tetragonal AuPdPt₄ (P4/mmm), (101)-oriented surface, 10.8 Å slab
functional: DFT-PBEsol
near-Fermi-level density of states (DOS, window half-width ≈ 0.2 eV): 1.519 states/eV per atom

Au2GeBi2 (P-1), (001) surface, 9.0 Å film
functional: HLE17
near-Fermi-level density of states (DOS, window half-width ≈ 0.2 eV): 0.444 states/eV per atom

hexagonal In₃Pt₂Ca₃ (P6̄2m)
functional: r2SCAN+SOC
near-Fermi-level density of states (DOS, window half-width ≈ 0.2 eV): 0.538 states/eV per atom

tetragonal MoW₂Nb₃ (P4mm), (110)-oriented surface, 9.0 Å slab
functional: DFT-PBEsol
near-Fermi-level density of states (DOS, window half-width ≈ 0.2 eV): 0.864 states/eV per atom

Al₅Ni, slab model of the (110) surface, thickness ≈ 8 Å, Ti substituted for the outermost Al
functional: MS-B86bl
near-Fermi-level density of states (DOS, window half-width ≈ 0.2 eV): 0.661 states/eV per atom
spin polarization P close to the Fermi level: 3.00 %
largest atomic spin magnetic moment: 0.498 μ_B

cubic HgTm (Pm3̄m), (110)-oriented surface, 10.4 Å slab
functional: DFT-PBEsol
near-Fermi-level density of states (DOS, window half-width ≈ 0.2 eV): 4.775 states/eV per atom
spin polarization P close to the Fermi level: -85.88 %
largest atomic spin magnetic moment: 1.290 μ_B

tetragonal Sn₂Ca₄N (I4₁/amd), (001)-oriented surface, 14.3 Å slab
functional: DFT-r2SCAN
near-Fermi-level density of states (DOS, window half-width ≈ 0.2 eV): 0.683 states/eV per atom

orthorhombic Ag₂AuPt (Pmm2)
functional: DFT-PBEsol
near-Fermi-level density of states (DOS, window half-width ≈ 0.2 eV): 0.351 states/eV per atom
average v_F: 8.088 10⁵ m/s
arithmetic mean of the Voigt and Reuss shear moduli: 43.47 GPa
Young's modulus E in the Hill approximation: 120.1 GPa
ν_H: 0.381
polycrystalline longitudinal sound velocity: 3.812 km/s

TaNb10 (C2/m), (110) surface, 9.6 Å film
functional: DFT-PBEsol
near-Fermi-level density of states (DOS, window half-width ≈ 0.2 eV): 1.077 states/eV per atom

cubic Rh₆Hf₂C (Fm3̄m), (111)-oriented surface, 13.7 Å slab
functional: DFT-HSE06
near-Fermi-level density of states (DOS, window half-width ≈ 0.2 eV): 0.650 states/eV per atom

hexagonal Zn₆Ti₂Sc (P6/mmm)
functional: rev-vdW-DF2
near-Fermi-level density of states (DOS, window half-width ≈ 0.2 eV): 0.847 states/eV per atom

Sn₄Ir, slab model of the (100) surface, thickness ≈ 13 Å, Pb substituted for the outermost Sn
functional: optB86b-vdW
remark: doubtful
near-Fermi-level density of states (DOS, window half-width ≈ 0.2 eV): 0.572 states/eV per atom

V4N3 (I4/mmm)
functional: HISS
near-Fermi-level density of states (DOS, window half-width ≈ 0.2 eV): 0.330 states/eV per atom

monoclinic NiCoZr₂ (P2₁/m), (010)-oriented surface, 4.0 Å slab
functional: HISS
near-Fermi-level density of states (DOS, window half-width ≈ 0.2 eV): 0.742 states/eV per atom

orthorhombic Ti₃S (Cmcm), (110)-oriented surface, 9.4 Å slab
functional: DFT (LDA)
near-Fermi-level density of states (DOS, window half-width ≈ 0.2 eV): 0.903 states/eV per atom

orthorhombic Ni₃PtCo₂ (Amm2)
functional: PBEsol+SOC
near-Fermi-level density of states (DOS, window half-width ≈ 0.2 eV): 1.188 states/eV per atom
largest atomic spin magnetic moment: 1.789 μ_B
maximum on-site orbital magnetic moment (absolute value): 0.095 μ_B

rhombohedral Ta₄C₂N (R3̄m)
functional: DFT-r2SCAN
near-Fermi-level density of states (DOS, window half-width ≈ 0.2 eV): 0.292 states/eV per atom

tetragonal SnPt₂ (I4/mmm)
functional: DFT-r2SCAN
near-Fermi-level density of states (DOS, window half-width ≈ 0.2 eV): 0.334 states/eV per atom
average v_F: 10.92 10⁵ m/s

Fe4Pd3Ni (C2/m)
functional: DFT-r2SCAN
near-Fermi-level density of states (DOS, window half-width ≈ 0.2 eV): 0.679 states/eV per atom
spin polarization P close to the Fermi level: -59.44 %
largest atomic spin magnetic moment: 3.235 μ_B

monoclinic SnHf₃Se₆Te₂ (Cm), nanosheet, layer count 2
functional: r2SCAN+D3(BJ)
near-Fermi-level density of states (DOS, window half-width ≈ 0.2 eV): 0.136 states/eV per atom

Rh₃Ti, slab model of the (111) surface, thickness: approx. 13 Å
functional: DFT-r2SCAN
near-Fermi-level density of states (DOS, window half-width ≈ 0.2 eV): 0.945 states/eV per atom

cubic ZnAgScY (F4̄3m), (110)-oriented surface, 4.9 Å slab
functional: DFT-r2SCAN
near-Fermi-level density of states (DOS, window half-width ≈ 0.2 eV): 0.862 states/eV per atom

tetragonal GaCu₂La₂ (P4/mbm), (101)-oriented surface, 5.2 Å slab
functional: DFT-r2SCAN
remark: doubtful
near-Fermi-level density of states (DOS, window half-width ≈ 0.2 eV): 0.754 states/eV per atom

Au5Zn4Al (P4/mmm), (110) surface, 6.7 Å film
functional: HISS
remark: doubtful
near-Fermi-level density of states (DOS, window half-width ≈ 0.2 eV): 0.259 states/eV per atom